DFT results

| Crystal | Case | Functional | Remark | Result |
|---|---|---|---|---|
| hcp/bcc Ru(0001)/Mo(110) heterointerface | intermixed interface with ~25% of atoms randomly swapped between its two planes, lowest-energy of 3 small models, bottom crystal first, 15:14 matched surface cells, up to 1.4% strain, close-packed rows mutually rotated by 11° | LAK + Landauer transport | the same calculation in r2SCAN missed its lab check on sharp joins of pure metals; the mixing is imposed, and needn't be stable | specific resistance 0.822 fΩ m²; average probability that an electron coming from the lower Ru is reflected 61.8 %; average electron reflection coefficient, incident from the top Mo 43.7 %; Landauer conductance per unit area 0.6416 ×10¹⁵ S/m² |
| asymmetric 52.2° grain boundary (5 -11 3)/(-5 -9 7) (Σ31) in fcc Ir | - | PBEsol + Landauer transport | the same calculation in r2SCAN missed its lab check | specific resistance 0.572 fΩ m²; average reflection probability R for electrons incident from the (5 $\bar{1}$1 3) grain 54.4 %; average reflection probability R for electrons incident from the ($\bar{5}$ $\bar{9}$ 7) grain 52.5 %; Landauer conductance per unit area 0.9335 ×10¹⁵ S/m² |
| asymmetric 50.1° grain boundary (2 -3 0)/(-2 8 -7) (Σ39) in fcc Rh | - | PBEsol + Landauer transport | the same calculation in r2SCAN missed its lab check; a form of nearly equal energy has another resistance | specific resistance 0.444 fΩ m²; average reflection probability R for electrons incident from the (2 $\bar{3}$ 0) grain 51.1 %; average reflection probability R for electrons incident from the ($\bar{2}$ 8 $\bar{7}$) grain 50.2 %; Landauer conductance per unit area 1.139 ×10¹⁵ S/m² |
| fcc Cu(111) / 7 atomic planes of Ta-terminated rock-salt TaN(111) / 4 atomic planes of hcp Ru(0001) / fcc Cu(111) junction | listed from the bottom up, matched at 13:9:12:13 surface cells, strained by up to 1.6%, each crystal's close-packed rows turned from the last one's by 14° then 30° then 16°, the two leads aligned | PBEsol + Landauer transport | the same calculation in r2SCAN missed its lab check on sharp joins of pure metals; an idealized interface; a lower structure may exist | specific resistance 2.63 fΩ m²; average probability of electron reflection 74.5 %; Landauer conductance per unit area 0.2835 ×10¹⁵ S/m² |
| planar fault with fault vector ≈ [0.61 -0.59 0.55] obtained by relaxing the 1/2[1 $\bar{1}$ 1](2 3 1) APB in CsCl-type RuAl | - | PBEsol + Landauer transport | the same calculation in r2SCAN missed its lab check on pure metals' clean boundaries; it slid to another displacement vector as it relaxed | specific resistance 1.39 fΩ m²; average probability of electron reflection 65.5 %; Landauer conductance per unit area 0.4725 ×10¹⁵ S/m² |
| CsCl-type IrAl(110) / 4 atomic planes of bcc Ta(110) / CsCl-type IrAl(110) junction | films in order from the bottom, supercell of 4/6/4 surface cells, strained ≤ 3.1% to match, close-packed rows of each film at 16° then 16° to those of the film below | PBEsol + Landauer transport | the same calculation in r2SCAN missed its lab check on sharp joins of pure metals; an idealized interface | specific resistance 10.6 fΩ m²; average probability of electron reflection 78.3 %; Landauer conductance per unit area 0.07386 ×10¹⁵ S/m² |
| the fcc Rh(111) / 4 atomic planes of hcp Ti(0001) / fcc Rh(111) junction | listed from the bottom up, matched at 16:13:16 surface cells, strained by up to 1%, each crystal's close-packed rows turned from the last one's by 14° then 14°, the two leads aligned | r2SCAN + Landauer transport | this method missed its lab check on sharp joins of pure metals; an idealized interface | specific resistance 2.45 fΩ m²; average probability of electron reflection 84.5 %; Landauer conductance per unit area 0.3447 ×10¹⁵ S/m² |
| Ni substituting for Si at the asymmetric 104° grain boundary (2 -3 5)/(-1 0 -1) in MnP-type NiSi | most stable configuration found, antisite areal density 6.33 nm⁻² | LAK + Landauer transport | the same calculation in r2SCAN missed its lab check on pure metals' clean boundaries; may depend on the cell's size; may not be converged | specific resistance 2.82 fΩ m²; average reflection probability R for electrons incident from the (2 $\bar{3}$ 5) grain 61.3 %; average reflection probability R for electrons incident from the ($\bar{1}$ 0 $\bar{1}$) grain 64.0 %; Landauer conductance per unit area 0.2223 ×10¹⁵ S/m² |
| Σ17(410)[001] STGB in fcc Au | - | r2SCAN + Landauer transport | this method missed its lab check | specific resistance 0.196 fΩ m²; average probability of electron reflection 14.8 %; Landauer conductance per unit area 0.7531 ×10¹⁵ S/m² |
| Σ3 (77-5)/(-1 -1 11)[1-10] asymmetric tilt grain boundary in rock-salt TiN | - | PBEsol + Landauer transport | the same calculation in r2SCAN missed its lab check on pure metals' clean boundaries | specific resistance 1.94 fΩ m²; average reflection probability R for electrons incident from the (77$\bar{5}$) grain 72.3 %; average reflection probability R for electrons incident from the ($\bar{1}$ $\bar{1}$ 11) grain 68.2 %; Landauer conductance per unit area 0.3630 ×10¹⁵ S/m² |
| the hcp Ru(0001) / 7.3 F atoms per nm² / CsCl-type NiAl(110) junction | listed from the bottom up, matched at 13:7 surface cells, strained by up to 1.1%, close-packed rows parallel | r2SCAN + Landauer transport | this method missed its lab check on sharp joins of pure metals; an idealized interface; a lower structure may exist | specific resistance 2.01 fΩ m²; average probability that an electron coming from the lower Ru is reflected 78.8 %; R̄ (incident from the upper NiAl) 65.2 %; Landauer conductance per unit area 0.3581 ×10¹⁵ S/m² |
| bcc Mo(110) / Al-terminated θ-CuAl2(110) junction | stacking from bottom to top, 11:4 coincidence cell, strain ≤ 2.6%, close-packed rows rotated by 13° from one crystal to the next | PBEsol + Landauer transport | the same calculation in r2SCAN missed its lab check on sharp joins of pure metals; an idealized interface; may not be converged; a lower structure may exist | specific resistance 2.07 fΩ m²; average probability that an electron coming from the lower Mo is reflected 72.2 %; R̄ (incident from the upper CuAl$_2$) 63.3 %; Landauer conductance per unit area 0.3270 ×10¹⁵ S/m² |
| (22$\bar{4}$5)[1$\bar{1}$00] symmetrical tilt boundary in hexagonal close-packed zirconium | - | LAK + Landauer transport | the same calculation in r2SCAN missed its lab check; may depend on the cell's size | specific resistance 3.74 fΩ m²; average probability of electron reflection 65.4 %; Landauer conductance per unit area 0.1748 ×10¹⁵ S/m² |
| a fault with a vector of about [0.56 -0.63 0.5], which began as the Al-rich antiphase boundary on (2 1 0) with displacement vector 1/2[1 -1 1] in CsCl-type NiAl | - | PBEsol + Landauer transport | the same calculation in r2SCAN missed its lab check on pure metals' clean boundaries; it slid to another displacement vector as it relaxed | specific resistance 0.205 fΩ m²; average probability of electron reflection 17.3 %; Landauer conductance per unit area 0.8443 ×10¹⁵ S/m² |
| Σ19 (331)[1-10] symmetric tilt grain boundary in rock-salt TaC | - | PBEsol + Landauer transport | the same calculation in r2SCAN missed its lab check on pure metals' clean boundaries | specific resistance 2.43 fΩ m²; average probability of electron reflection 72.9 %; Landauer conductance per unit area 0.2994 ×10¹⁵ S/m² |
| the hcp Ru(0001) / about 10 Å of melt-quenched W2B / hcp Ru(0001) junction | the lowest in energy of 3 small samples, listed from the bottom up, close-packed rows parallel | PBEsol + Landauer transport | the same calculation in r2SCAN missed its lab check on sharp joins of pure metals; a learned potential made the glass; the film has reacted with the leads | specific resistance 2.24 fΩ m²; average probability of electron reflection 79.0 %; Landauer conductance per unit area 0.3530 ×10¹⁵ S/m² |
| asymmetric 52.2° grain boundary (5 -11 3)/(-5 -9 7) (Σ31) in fcc Al | - | r2SCAN + Landauer transport | this method missed its lab check | specific resistance 0.346 fΩ m²; average reflection probability R for electrons incident from the (5 $\bar{1}$1 3) grain 33.5 %; average reflection probability R for electrons incident from the ($\bar{5}$ $\bar{9}$ 7) grain 31.9 %; Landauer conductance per unit area 0.9464 ×10¹⁵ S/m² |
| N-terminated rock-salt TaN(111) / CsCl-type RuAl(110) junction | stacking from bottom to top, 12:8 coincidence cell, strain ≤ 2.2%, close-packed rows rotated by 8° from one crystal to the next | PBEsol + Landauer transport | the same calculation in r2SCAN missed its lab check on sharp joins of pure metals; an idealized interface | specific resistance 3.16 fΩ m²; average reflection probability for electrons incident from the lower TaN 84.4 %; R̄ (incident from the upper RuAl) 80.9 %; Landauer conductance per unit area 0.2616 ×10¹⁵ S/m² |
| the asymmetric 107° grain boundary (3 1 -7)/(-1 -5 7) in C54 TiSi2 | with a the shortest axis and c the longest | r2SCAN + Landauer transport | this method missed its lab check on pure metals' clean boundaries; a form of nearly equal energy has another resistance | specific resistance 1.98 fΩ m²; average probability of electron reflection 54.6 %; Landauer conductance per unit area 0.2750 ×10¹⁵ S/m² |
| bcc Ta Σ3[1$\bar{1}$0](110)/(114) ATGB | - | PBEsol+SOC + Landauer transport | the same calculation in r2SCAN missed its lab check; may depend on the cell's size | specific resistance 1.14 fΩ m²; average reflection probability R for electrons incident from the (110) grain 66.3 %; average reflection probability R for electrons incident from the (114) grain 67.3 %; Landauer conductance per unit area 0.5879 ×10¹⁵ S/m² |
| the (201)[010] symmetric tilt grain boundary in θ-CuAl2 | - | LAK + Landauer transport | the same calculation in r2SCAN missed its lab check on pure metals' clean boundaries; may include another fault beside the boundary | specific resistance 0.904 fΩ m²; average probability of electron reflection 45.7 %; Landauer conductance per unit area 0.5055 ×10¹⁵ S/m² |
| hcp/hcp Re/Ru (0001) heterointerface | layers bottom-up, max. strain 1%, close-packed directions parallel | LAK + Landauer transport | the same calculation in r2SCAN missed its lab check; an idealized interface; may not be converged | specific resistance 0.519 fΩ m²; average probability that an electron coming from the lower Re is reflected 42.2 %; average electron reflection coefficient, incident from the top Ru 48.2 %; Landauer conductance per unit area 0.8713 ×10¹⁵ S/m² |
| the Σ3 (110) twist grain boundary in bcc Nb | - | r2SCAN + Landauer transport | this method missed its lab check | specific resistance 0.473 fΩ m²; average probability of electron reflection 47.0 %; Landauer conductance per unit area 0.9924 ×10¹⁵ S/m² |
| the asymmetric 22° grain boundary (10 -9 -1 7)/(5 -11 6 7) in hcp Ru | - | PBEsol + Landauer transport | the same calculation in r2SCAN missed its lab check | specific resistance 0.667 fΩ m²; average reflection probability R for electrons incident from the (10 $\bar{9}$ $\bar{1}$ 7) grain 50.8 %; average reflection probability R for electrons incident from the (5 $\bar{1}$1 6 7) grain 51.9 %; Landauer conductance per unit area 0.7691 ×10¹⁵ S/m² |